Calculations on a nearest-neighbor S_N–Ge_Al pair in wurtzite AlN (charge +1, spin 1/2, about Cs symmetry, nucleus: Al with 4 N at 1.87 to 1.90 Å, 3.21 Å from the atom with the most spin, mean of 2 alike) with HSE06 hybrid DFT (remark: this charge is never the stable one; the isotropic part lacks core polarization) yield a ²⁷Al isotropic hyperfine coupling constant of 12.9 MHz and a ²⁷Al anisotropic hyperfine constant b (A∥ = a + 2b) of 1.37 MHz.